At the DFT-LDA level, ZnMg3Hg2S6 (Cm, #8) (remark: doubtful: it includes the strain energy of another functional's geometry) shows a ΔE_mix vs. R3m HgZn2S3 and R3m HgMg2S3 of 6.903 meV atom⁻¹.